{"formula": "tetragonal La-Fe-Al compound LaFe4Al8", "sg": "I4/mmm", "case": "spins ferromagnetic", "xc": "r²SCAN", "volume per atom [A^3/atom]": 15}
{"formula": "rhombohedral Na2ZrSeO6", "sg": "R-3", "case": "on the lattice of Na2ZrTeO6", "xc": "GGA-PBEsol", "mean NN distance [angstrom]": 2.011, "mean bond length between the Se site and its 6 nearest neighbours [angstrom]": 1.836}